With binary-encounter-Bethe (BEB) theory on G0W0 levels//ωB97X-D3(BJ), we obtain for gaseous SiF2I (name: difluoroiodosilyl radical) (remark: not checked against measurements) a total ionization cross section at an incident electron energy of 70 eV of 9.81 Å², a total ionization cross section at an incident electron energy of 100 eV of 9.53 Å², a total ionization cross section at an incident electron energy of 200 eV of 7.64 Å², a total ionization cross section at an incident electron energy of 500 eV of 4.56 Å² and a total ionization cross section at an incident electron energy of 1000 eV of 2.79 Å².
With binary-encounter-Bethe (BEB) theory on G0W0 levels//ωB97X-D3(BJ), we obtain for gaseous Si(nPr)Cl2 (name: dichloro(propyl)silicon) (remark: not checked against measurements) a total ionization cross section at an incident electron energy of 70 eV of 18.8 Å², a total ionization cross section at an incident electron energy of 100 eV of 18.0 Å², a total ionization cross section at an incident electron energy of 200 eV of 13.8 Å², a total ionization cross section at an incident electron energy of 500 eV of 7.90 Å² and a total ionization cross section at an incident electron energy of 1000 eV of 4.73 Å².
With binary-encounter-Bethe (BEB) theory on Hartree-Fock orbitals with an ωB97M-V threshold, we obtain for gaseous TiCl3(dmp) (name: trichloro(3-dimethylaminopropyl)titanium) (remark: not checked against measurements) a total ionization cross section at an incident electron energy of 70 eV of 26.6 Å², a total ionization cross section at an incident electron energy of 100 eV of 26.0 Å², a total ionization cross section at an incident electron energy of 200 eV of 20.7 Å², a total ionization cross section at an incident electron energy of 500 eV of 12.1 Å² and a total ionization cross section at an incident electron energy of 1000 eV of 7.35 Å².
Calculations on gaseous InCl(PH3) (name: chloro(phosphine)indium) with binary-encounter-Bethe (BEB) theory on G0W0 levels//ωB97X-D3(BJ) (remark: not checked against measurements) yield a total ionization cross section at an incident electron energy of 70 eV of 13.7 Å², a total ionization cross section at an incident electron energy of 100 eV of 12.9 Å², a total ionization cross section at an incident electron energy of 200 eV of 9.93 Å², a total ionization cross section at an incident electron energy of 500 eV of 5.79 Å² and a total ionization cross section at an incident electron energy of 1000 eV of 3.51 Å².
Calculations on gaseous IrBr(CO)3 (name: bromotricarbonyliridium) with binary-encounter-Bethe (BEB) theory on G0W0 levels//ωB97X-D3(BJ) (remark: not checked against measurements) yield a total ionization cross section at an incident electron energy of 70 eV of 19.3 Å², a total ionization cross section at an incident electron energy of 100 eV of 19.1 Å², a total ionization cross section at an incident electron energy of 200 eV of 15.5 Å², a total ionization cross section at an incident electron energy of 500 eV of 9.34 Å² and a total ionization cross section at an incident electron energy of 1000 eV of 5.72 Å².
Calculations on gaseous SnMe3(NHMe) (name: trimethyl(methylamido)tin) with binary-encounter-Bethe (BEB) theory on G0W0 levels//ωB97X-D3(BJ) (remark: not checked against measurements) yield a total ionization cross section at an incident electron energy of 70 eV of 20.0 Å², a total ionization cross section at an incident electron energy of 100 eV of 19.1 Å², a total ionization cross section at an incident electron energy of 200 eV of 14.8 Å², a total ionization cross section at an incident electron energy of 500 eV of 8.47 Å² and a total ionization cross section at an incident electron energy of 1000 eV of 5.08 Å².
With binary-encounter-Bethe (BEB) theory on G0W0 levels//ωB97X-D3(BJ), we obtain for gaseous MnCp(CO)2(PF3) (name: dicarbonyl(cyclopentadienyl)(trifluorophosphine)manganese) (remark: not checked against measurements) a total ionization cross section at an incident electron energy of 70 eV of 26.5 Å², a total ionization cross section at an incident electron energy of 100 eV of 27.0 Å², a total ionization cross section at an incident electron energy of 200 eV of 23.1 Å², a total ionization cross section at an incident electron energy of 500 eV of 14.5 Å² and a total ionization cross section at an incident electron energy of 1000 eV of 9.04 Å².
Calculations on gaseous SiMe2I2 (name: diiododimethylsilane) with binary-encounter-Bethe (BEB) theory on G0W0 levels//ωB97X-D3(BJ) (remark: not checked against measurements) yield a total ionization cross section at an incident electron energy of 70 eV of 20.5 Å², a total ionization cross section at an incident electron energy of 100 eV of 19.0 Å², a total ionization cross section at an incident electron energy of 200 eV of 14.0 Å², a total ionization cross section at an incident electron energy of 500 eV of 7.76 Å² and a total ionization cross section at an incident electron energy of 1000 eV of 4.60 Å².
With binary-encounter-Bethe (BEB) theory on G0W0 levels//ωB97X-D3(BJ), we obtain for gaseous SiBr2I (name: dibromoiodosilyl radical) (remark: not checked against measurements) a total ionization cross section at an incident electron energy of 70 eV of 17.0 Å², a total ionization cross section at an incident electron energy of 100 eV of 15.6 Å², a total ionization cross section at an incident electron energy of 200 eV of 11.4 Å², a total ionization cross section at an incident electron energy of 500 eV of 6.26 Å² and a total ionization cross section at an incident electron energy of 1000 eV of 3.69 Å².
Calculations on gaseous AuMe(CNMe) (name: methyl(methyl isocyanide)gold) with binary-encounter-Bethe (BEB) theory on G0W0 levels//ωB97X-D3(BJ) (remark: not checked against measurements) yield a total ionization cross section at an incident electron energy of 70 eV of 17.6 Å², a total ionization cross section at an incident electron energy of 100 eV of 17.2 Å², a total ionization cross section at an incident electron energy of 200 eV of 13.7 Å², a total ionization cross section at an incident electron energy of 500 eV of 8.15 Å² and a total ionization cross section at an incident electron energy of 1000 eV of 4.96 Å².
Calculations on gaseous GeCl(NH2)2 (name: diamidochlorogermanium) with binary-encounter-Bethe (BEB) theory on G0W0 levels//ωB97X-D3(BJ) (remark: not checked against measurements) yield a total ionization cross section at an incident electron energy of 70 eV of 12.7 Å², a total ionization cross section at an incident electron energy of 100 eV of 12.2 Å², a total ionization cross section at an incident electron energy of 200 eV of 9.43 Å², a total ionization cross section at an incident electron energy of 500 eV of 5.43 Å² and a total ionization cross section at an incident electron energy of 1000 eV of 3.26 Å².
Calculations on gaseous GeCl4(PMe3) (name: tetrachloro(trimethylphosphine)germanium) with binary-encounter-Bethe (BEB) theory on G0W0 levels//ωB97X-D3(BJ) (remark: not checked against measurements) yield a total ionization cross section at an incident electron energy of 70 eV of 30.5 Å², a total ionization cross section at an incident electron energy of 100 eV of 29.0 Å², a total ionization cross section at an incident electron energy of 200 eV of 22.1 Å², a total ionization cross section at an incident electron energy of 500 eV of 12.6 Å² and a total ionization cross section at an incident electron energy of 1000 eV of 7.51 Å².
Calculations on gaseous MeCpH (name: 1-methylcyclopentadiene) with binary-encounter-Bethe (BEB) theory on G0W0 levels//ωB97X-D3(BJ) (remark: not checked against measurements) yield a total ionization cross section at an incident electron energy of 70 eV of 15.5 Å², a total ionization cross section at an incident electron energy of 100 eV of 14.9 Å², a total ionization cross section at an incident electron energy of 200 eV of 11.7 Å², a total ionization cross section at an incident electron energy of 500 eV of 6.80 Å² and a total ionization cross section at an incident electron energy of 1000 eV of 4.10 Å².